Simulation summary

The reaction [C4H9S]* + Ti(NMe2)4 → NMe2* + [C4H9S]Ti(NMe2)3 (Ti(NMe2)4 = tetrakis(dimethylamido)titanium) at a full inhibitor layer of butanethiol (bound by BuSH → C4H9S* + ½ H2; 5.7 per nm²) on clean Ru(0001) surface (1.57 nm² surface unit cell, gas-phase pressure of 10 Pa) was studied in transition-state theory on optB88-vdW//r2SCAN+rVV10 (remark: not checked against measurements; a structure isn't fully relaxed; a surface atom is drawn up, over an unknown barrier; an inhibitor lifts off the surface, over an unknown barrier; from a constrained structure, not a true saddle; its electronic state is in doubt; the final products' energy is unknown; with estimated vibrations), where its log10(net TOF / s⁻¹) at 150 °C, without competing reactions equals -75.8, its log10(net TOF / s⁻¹) at 250 °C, without competing reactions equals -62.6 and its log10(net TOF / s⁻¹) at 350 °C, without competing reactions equals -53.7.

Within transition-state theory on r2SCAN+rVV10, the reaction [C4H11O2Si]* + Mo(CO)6 → [C4H11O2Si]Mo(CO)5* + CO at a full inhibitor layer of butyltrihydroxysilane (bound by Si(nBu)(OH)3 + H* → SiC4H11O2* + H2O; 2.8 per nm²), less one molecule per cell, on a-SiO2 (4.1 OH/nm²) (1.45 nm² surface unit cell, gas-phase pressure of 10 Pa) (remark: not checked against measurements; one patch of a glass that a learned potential made; the slab has a lower form; with estimated vibrations) is found to have a log10(net TOF / s⁻¹) at 150 °C, without competing reactions of -7.3, a log10(net TOF / s⁻¹) at 250 °C, without competing reactions of -5.9 and a log10(net TOF / s⁻¹) at 350 °C, without competing reactions of -4.9.